When Zr on Ga's site next to a vacancy of O in β-Ga2O3 (C2/m) (on the Ga site with 6 O neighbours at a mean 2.00 Å and the O site with 4 Ga neighbours at a mean 2.01 Å, net spin 1 μB at charge +2 and 0 μB at charge +1, in a metastable form at charge +2 and +1) is calculated with DD-r2SCAN (remark: one charge is never the lowest (negative U); the pair isn't bound at some charges; the host also self-traps holes; such barriers missed their lab check, and real ones can be far lower), the classical activation energy for hole capture at charge +1, from the CC diagram is 0.80 eV and the Marcus barrier for hole capture in charge state +1 is 0.65 eV.

When an As substitutional on Si paired with a Sc substitutional on Si in 4H-silicon carbide (on a hexagonal Si lattice site and a quasi-cubic Si lattice site, respectively, total spin moment 1 μB in the +1 charge state and 0 μB in the 0 charge state) is calculated with HSE06 (remark: such barriers missed their lab check, and real ones can be far lower), the classical activation energy for hole capture at charge 0, from the CC diagram is 0.02 eV and the Marcus barrier for hole capture in charge state 0 is 0.02 eV.